First-principles data

1. amorphous InGaZnO4 (cooled at 270 K/ps), Zn atom (bonded to 5 O; 2.66 Å from the defect) at interstitial H (charge +1; as a hydroxyl; nearest metals In at 2.5 Å, Zn at 2.5 Å, Zn at 2.7 Å, Zn at 2.7 Å and In at 2.7 Å): r2SCAN meta-GGA (remark: such values missed their lab check; a learned potential made the glass; the sign means little, as η is near 1) quadrupole coupling C_Q of ⁶⁷Zn -8.7 MHz, field-gradient asymmetry η 0.99
2. splitting of chemisorbed HCO into adsorbed CH and an oxygen adatom on Si-terminated NbSi2(10-12): rev-vdW-DF2 (remark: not checked against measurements; the surface itself rearranges) reaction energy (each species adsorbed separately) -1.84 eV
3. CH3NC(CH3)NCH2 on Ni(111): r2SCAN+rVV10//rev-vdW-DF2 (remark: the same calculation in rev-vdW-DF2 missed its lab check) adsorption energy (negative if bound) -3.00 eV, formation energy (against CH4(g), NH3(g) and H2(g)) 3.91 eV
4. amorphous In-Ga-Zn oxide (In:Ga:Zn = 1:3:6), O atom (neighbours Zn at 1.96 Å (which has 4 O), Zn at 1.97 Å (4 O), Zn at 1.98 Å (4 O), Zn at 2.10 Å (4 O); 2.47 Å from the defect) at interstitial H (charge 0; as H on metal; nearest metals Zn at 1.7 Å, In at 2.3 Å, Zn at 2.5 Å, Ga at 2.6 Å and Ga at 3.2 Å): r2SCAN meta-GGA (remark: a learned potential made the glass; the structure isn't a minimum in HSE06; this form is never the stable one in HSE06) net s spin on the atom (in its PAW sphere) 0.004 electrons, net p spin on the atom (in its PAW sphere) 0.071 electrons
5. clean Si(001)-(2×1) surface, band of the umbrella of SiH3 bonded to Si (mixed with the wag of SiH2 bonded to C and Si; one mode per cell) at the reacting site after the step Si2H6(g) → Si2H5* + H* (at the two atoms of one dimer (bare Si and bare C)), 2.4 nm² surface cell: r2SCAN+rVV10 (remark: the product may have lower forms) harmonic wavenumber 860 cm-1, harmonic wavenumber with D in place of H 672 cm-1
6. Ru(0001), with a quarter layer of O in hcp hollows (2×2), O atom (bonded to H and C, and to Ru of the surface; donating an H bond to O) of intact adsorbed tBuOH, coverage 0.99 per nm²: PBEsol ΔSCF on r2SCAN+rVV10 geometries (remark: not checked against measurements) core-level O 1s binding-energy shift (relative to O bonded to H and C in gaseous tBuOH, after adding the adsorbate-free surface's work function) -0.48 eV
7. O-terminated TiN(111) (1 ML of O on the sites of the next N layer, with H on one third of the O atoms), C atom (in C6H19N2Si, which has no bond to the surface; bonded to 3 H and N; C-N 1.49 Å; one of 3 alike) of reacted SiMe2(NMe2)2 (turned into C6H19N2Si (with H from the slab, with no bond to the surface)), adsorbed at a surface density of 1.08 × 10¹⁴ per cm²: PBEsol ΔSCF on r2SCAN+rVV10 geometries (remark: not checked against measurements; an idealized termination; other products may be lower; the hole is probably overscreened in this small cell; a charge-transfer final state, so the main line may lie higher) core-level C 1s binding-energy shift (relative to C bonded to 3 H and N in gaseous SiMe2(NMe2)2, after adding the adsorbate-free surface's work function) -0.11 eV
8. clean NiO(100), reaction Ni(OCH3)* + CH3OH(g) → Ni(OCH3)2* + H* (on O) at a top Ni atom (originally bonded to 5 O), 1.38 nm² supercell: rev-vdW-DF2//r2SCAN+rVV10 (remark: not checked against measurements; another spin state is close in energy) reaction energy of the ligand's uptake -1.09 eV
9. the aqueous equilibrium [Cu(H2O)6]²⁺ + C3H4N2 ⇌ [Cu(C3H4N2)(H2O)4]²⁺ + 2 H2O, ligand, in any protonation state: imidazole: r2SCAN-D4/SMD//B3LYP-D4 with no outer waters (remark: the same calculation in ωB97M-V/SMD missed its lab check; the method's mean absolute error on like measurements is 8.8 log units) log10 of the binding constant at 25 °C 6.1
10. gas-phase ion-pair formation e⁻ + W(O)Me → WO⁺ + CH3⁻ + e⁻: ωB97M-V//ωB97X-D3(BJ) (remark: not checked against measurements) thermochemical threshold energy at 0 K 10.68 eV
11. hydroxyl-terminated monoclinic HfO2(-111) with 2.3 terminal and 2.3 bridged OH per nm², band of the C-H stretch of CH bonded to two C (5 modes per cell) at the reacting site after the step OH* + aniline → NHPh* + H2O, 1.3 nm² surface cell: rev-vdW-DF2 (remark: such values missed their lab check in r2SCAN+rVV10; the product may have lower forms) harmonic wavenumber (intensity-weighted mean) 3072 cm-1
12. orthorhombic La3Pd4Si4 (space group Immm, no. 71), relaxed using the r2SCAN functional, a the shortest axis and c the longest: HSE06 hybrid DFT ballistic conductance per area (across the (111) plane) 0.489 ×10¹⁵ S/m²
13. a-SiO2 with a surface OH coverage of 4.1 per nm², MoO2Cl2 adsorbed on a full inhibitor layer of pivalic acid (bound by tBuCOOH + OH* → C5H9O2* + H2O; 2.8 per nm²), less one molecule per cell,, surface cell area 1.45 nm²: ωB97M-V//r2SCAN+rVV10 (remark: not checked against measurements; one patch of a glass that a learned potential made; the slab has a lower form) molecular adsorption energy (negative if bound) -0.71 eV
14. surface reaction *HCl → *Cl + *H on the Mo(110) surface already carrying 8.9 chlorine atoms per nm², supercell area of 1.12 nm²: harmonic transition-state theory on RPBE//rev-vdW-DF2 (remark: the barrier may be too high, as the path starts above the reactants' lowest state; the layer rearranges into a higher form than its reference, and a lower one may exist) log10 of the forward rate constant in s⁻¹ (200 °C) -1.5, log10 of the forward rate constant in s⁻¹ (300 °C) 0.8, log10 of the forward rate constant in s⁻¹ (400 °C) 2.4, log10 of the reaction probability per collision from the gas (300 °C, if the layer doesn't block it) -13.9
15. vitreous Si2N2O, one triplet O2 molecule, most favorable site in one cell, center to nearest glass atom 2.31 Å before insertion, shortest contact after insertion 2.48 Å for O–O: r2SCAN on r2SCAN+rVV10 geometries (remark: not checked against measurements; a learned potential made the glass; the search can miss sites where the gas takes an electron or reacts) solution energy (from the free gas, negative if bound) 0.77 eV
16. β-Ga2O3:Br (C2/m) with [Br] = 3.2×10²¹ cm⁻³ (5.56% of the O sites), periodic array of neutral dopants, site beside 3 Ga (1 of them tetrahedral), at the undoped r2SCAN lattice, no spin-orbit coupling: LAK on r2SCAN geometries (remark: not checked against measurements; forms that distort the whole host were lower) shift on doping of the lowest level into which the valence band edge splits -0.346 eV, spectral weight of the lowest level into which the valence band edge splits 15 %, shift on doping of the second-lowest level into which the valence band edge splits 0.231 eV, spectral weight of the second-lowest level into which the valence band edge splits 65 %